| Compound | Space group | System | Method | Result |
|---|---|---|---|---|
| RhAuSn2 | P-3m1 | Ru substituting for Rh, 1 in 9 | r2SCAN | a 4.156 Å; lattice parameter c 5.523 Å; average distance from the dopant site to its 8 nearest neighbors 2.702 Å; ΔV_atom/V_atom -0.022 % |
| dizirconium silicide | I4/mcm, #140 | Ni incorporated on the Si sublattice (NiSi), 1 in 8 | HSE06 | ΔE_sub 2.41 eV |